At the r2SCAN+rVV10 level, Sr2OI3 (space group I4/m) shows a ρ of 4.50 g/cm^3, a decomposition energy (negative if stable) of 191 meV per atom, an E_coh per atom of 3.76 eV atom⁻¹ and a total DOS at the Fermi energy of 0.47 per eV per atom.

At the r2SCAN+rVV10 level, NaRh2P2 (space group Pnma, no. 62) shows a ρ of 5.26 g/cm^3, a decomposition energy (negative if stable) of 57 meV per atom, an E_coh per atom of 4.69 eV atom⁻¹ and a total DOS at the Fermi energy of 0.28 per eV per atom.

According to r2SCAN+rVV10, Cs2PdSb2 (space group Cmcm, no. 63) has a ρ of 5.32 g/cm^3, a decomposition energy (negative if stable) of -42 meV per atom and an E_coh per atom of 2.94 eV atom⁻¹.

At the DFT-PBE level, Cr2PtGe (space group P4/mmm, no. 123) shows a ρ of 10.72 g/cm^3, a decomposition energy (negative if stable) of 91 meV per atom, an E_coh per atom of 4.54 eV atom⁻¹ and a total DOS at the Fermi energy of 0.44 per eV per atom.

According to r2SCAN+rVV10, HfF (hafnium monofluoride) (space group R-3m, no. 166) has a ρ of 10.44 g/cm^3, an E_coh per atom of 6.22 eV atom⁻¹ and a total DOS at the Fermi energy of 0.181 per eV per atom.

At the r2SCAN+U level, CoBO3 (space group R-3c, no. 167) shows a ρ of 4.99 g/cm^3 and a decomposition energy (negative if stable) of 48 meV per atom.

At the DFT (r2SCAN) level, LiMn2CuAs2 (space group P4/nmm, no. 129) shows a ρ of 5.36 g/cm^3 and an E_coh per atom of 3.40 eV atom⁻¹.

According to DFT (r2SCAN), CsCu2ClF5 (space group Cc, no. 9) has a ρ of 4.36 g/cm^3, a decomposition energy (negative if stable) of 44 meV per atom and an E_coh per atom of 3.49 eV atom⁻¹.

According to DFT-PBE, NiGa (space group P213) has a ρ of 8.37 g/cm^3, a decomposition energy (negative if stable) of -2 meV per atom, an E_coh per atom of 4.09 eV atom⁻¹ and a total DOS at the Fermi energy of 0.37 per eV per atom.

At the DFT (r2SCAN) level, VSCl (space group I41md, no. 109) shows a ρ of 3.26 g/cm^3, a decomposition energy (negative if stable) of 47 meV per atom and an E_coh per atom of 4.34 eV atom⁻¹.

According to DFT-PBE, RhSb (space group P63/mmc, no. 194) has a ρ of 9.52 g/cm^3, an E_coh per atom of 4.66 eV atom⁻¹ and a total DOS at the Fermi energy of 0.50 per eV per atom. Experimentally, RhSb (Pnma) has a density of 10.27 g/cm³ (X-ray density).

At the r2SCAN+U level, Sr2MnGaO5 (space group P4/nmm, no. 129) shows a ρ of 5.47 g/cm^3 and a decomposition energy (negative if stable) of 78 meV per atom.

According to r2SCAN+rVV10, MgPuO2(OH)4·2H2O (space group P1, no. 1) has a ρ of 4.57 g/cm^3 and an E_coh per atom of 4.25 eV atom⁻¹.

At the r2SCAN+rVV10 level, RbOH·H2O (space group Cmc21, no. 36) shows a ρ of 2.93 g/cm^3, a decomposition energy (negative if stable) of 19 meV per atom and an E_coh per atom of 3.57 eV atom⁻¹.

According to r2SCAN+rVV10, LuBrF (space group R-3m, no. 166) has a ρ of 7.25 g/cm^3, a decomposition energy (negative if stable) of 247 meV per atom and an E_coh per atom of 4.97 eV atom⁻¹.

At the DFT (r2SCAN) level, A15 Ta3Sn shows a ρ of 14.82 g/cm^3, a decomposition energy (negative if stable) of -80 meV per atom, an E_coh per atom of 6.87 eV atom⁻¹ and a total DOS at the Fermi energy of 1.21 per eV per atom.

At the DFT-PBE level, Sc2BeSi2 (space group P4/mbm, no. 127) shows a ρ of 3.17 g/cm^3, a decomposition energy (negative if stable) of 96 meV per atom, an E_coh per atom of 4.80 eV atom⁻¹ and a total DOS at the Fermi energy of 0.27 per eV per atom.

According to DFT (r2SCAN), NaPdAs (space group Cmcm) has a ρ of 5.87 g/cm^3, a decomposition energy (negative if stable) of -24 meV per atom, an E_coh per atom of 3.24 eV atom⁻¹ and a total DOS at the Fermi energy of 0.09 per eV per atom.

According to DFT-PBE, U2Pt2AuSi (space group Cmcm) has a ρ of 16.23 g/cm^3, a decomposition energy (negative if stable) of 142 meV per atom, an E_coh per atom of 5.69 eV atom⁻¹ and a total DOS at the Fermi energy of 1.69 per eV per atom.

At the DFT-PBE level, AgCr2S3Cl (space group R-3m, no. 166) shows a ρ of 4.16 g/cm^3, a decomposition energy (negative if stable) of 74 meV per atom and an E_coh per atom of 3.68 eV atom⁻¹.

At the r2SCAN+U+rVV10 level, HfMoI2Br5 (space group Pc) shows a ρ of 4.69 g/cm^3.

At the DFT (r2SCAN) level, pyrite-type gold diantimonide shows a ρ of 9.58 g/cm^3, a decomposition energy (negative if stable) of -60 meV per atom, an E_coh per atom of 2.90 eV atom⁻¹ and a total DOS at the Fermi energy of 0.42 per eV per atom. In experiments on it, the density is 9.98 g/cm³ (aurostibite, pyrite type, synthetic material).

At the DFT (r2SCAN) level, Tl2HgSnSe4 (space group I-42m) shows a ρ of 7.48 g/cm^3 and a decomposition energy (negative if stable) of -8 meV per atom. Experiment gives it a density of 7.7871 g/cm³ (tetragonal, X-ray density).

At the DFT (r2SCAN) level, Ga2SnAs2Se (space group R3m, no. 160) shows a ρ of 5.48 g/cm^3, a decomposition energy (negative if stable) of 92 meV per atom and an E_coh per atom of 3.23 eV atom⁻¹.

At the DFT (r2SCAN) level, CaRuRh2B2 (space group Cmmm, no. 65) shows a ρ of 7.84 g/cm^3, a decomposition energy (negative if stable) of 12 meV per atom, an E_coh per atom of 5.84 eV atom⁻¹ and a total DOS at the Fermi energy of 0.39 per eV per atom.

According to r2SCAN+U, CdNi4Mn7F24 (space group P2, no. 3) has a ρ of 4.40 g/cm^3 and a decomposition energy (negative if stable) of 13 meV per atom.

According to r2SCAN+rVV10, BaAgBi (space group P63/mmc, no. 194) has a ρ of 7.69 g/cm^3, a decomposition energy (negative if stable) of -53 meV per atom, an E_coh per atom of 3.44 eV atom⁻¹ and a total DOS at the Fermi energy of 0.00 per eV per atom.

According to DFT-PBEsol, CsTiF4 (space group P4/mmm) has a ρ of 4.12 g/cm^3 and a total DOS at the Fermi energy of 0.65 per eV per atom.

According to DFT (r2SCAN), AgCuSe (copper silver selenide) (space group Cmcm, no. 63) has a ρ of 6.62 g/cm^3 and an E_coh per atom of 3.20 eV atom⁻¹. Experimentally, AgCuSe (eucairite) has a density of 7.887 g/cm³ (X-ray density).

According to DFT (r2SCAN), YbAuSb (space group F-43m, no. 216) has a ρ of 10.70 g/cm^3, an E_coh per atom of 3.59 eV atom⁻¹ and a total DOS at the Fermi energy of 0.16 per eV per atom.

At the DFT (r2SCAN) level, CeMoIr4Si2 (space group Immm, no. 71) shows a ρ of 13.57 g/cm^3, an E_coh per atom of 6.57 eV atom⁻¹ and a total DOS at the Fermi energy of 0.74 per eV per atom.

At the DFT (r2SCAN) level, KAgS (space group P4/nmm, no. 129) shows a ρ of 4.20 g/cm^3, a decomposition energy (negative if stable) of 41 meV per atom and an E_coh per atom of 2.99 eV atom⁻¹.